Simulation summary

* rhombohedral Sn2SSe(11-20) slab [R-3m, No. 166], 6.3 Å film: PBE E_vac − E_F 4.2 eV
* hexagonal Pd6GeSi2(10-10) slab [P-62m, No. 189], 22.7 Å film: PBEsol E_vac − E_F 4.8 eV
* CoNiGeSi, slab model of the (001) surface, about 9 Å thick (on the ordered crystal's own axes), with Ir for the outermost Co: r2SCAN E_vac − E_F 4.7 eV
* orthorhombic PtGe2 (platinum digermanide) [Pnnm, No. 58], (010) surface plane, 9.3 Å film: revPBE E_vac − E_F 4.4 eV
* C49 HfSi2 [Cmcm], (100) surface, 9.1 Å film: rev-vdW-DF2 E_vac − E_F 4.8 eV; vs experimental value: HfSi2 (Cmcm): work function 4.51 eV (298 K)
* TaWN2 [P-6m2], (11-20) surface, 8.7 Å film: PBE E_vac − E_F 4.5 eV
* Hf2NP [R-3m], (11-20) surface, 5.1 Å film: PBE E_vac − E_F 4.0 eV
* orthorhombic Ca2AgGe(010) slab [Amm2, No. 38], 5.8 Å film: PBE E_vac − E_F 3.0 eV